Computed values

The Mn-As pair (Mn_{Ga}–As_{N}) in hexagonal gallium mononitride (charge -1, spin 5/2, about C3v symmetry, nucleus: Ga with 4 N at 1.90 to 1.96 Å, 3.23 Å from the atom with the most spin, mean of 6 alike) was studied in PBEsol on HSE06 geometries (remark: the isotropic part lacks core polarization), where its ⁶⁹Ga isotropic hyperfine coupling equals 17.8 MHz and its dipolar hyperfine coupling T(⁶⁹Ga) (A∥ = A_iso + 2T) equals 0.69 MHz.
Within r²SCAN on HSE06 geometries, an Au-for-Ga substitution in monoclinic gallium sesquioxide (charge +1, spin 1/2, on the Ga site with 6 O at a mean 2.00 Å, about C1 symmetry, nucleus: Ga with 4 O at 1.83 to 1.85 Å, 3.42 Å from the atom with the most spin) (remark: the isotropic part lacks core polarization; in a test radical the isotropic part was over 25% off the all-electron value) is found to have a ⁶⁹Ga isotropic hyperfine coupling of -19.8 MHz and a dipolar hyperfine coupling T(⁶⁹Ga) (A∥ = A_iso + 2T) of 2.88 MHz.
The vacancy-Zn pair (Vac_{As}–Zn_{Ga}) in zinc-blende gallium monoarsenide (charge +1, spin 1/2, about Cs symmetry, nucleus: Ga with 4 As at 2.45 to 2.47 Å, 4.04 Å from the atom with the most spin) was studied in r²SCAN on HSE06 geometries (remark: this charge is never the stable one; the isotropic part lacks core polarization; in a test radical the isotropic part was over 25% off the all-electron value), where its ⁶⁹Ga isotropic hyperfine coupling equals 60.2 MHz and its dipolar hyperfine coupling T(⁶⁹Ga) (A∥ = A_iso + 2T) equals 4.91 MHz.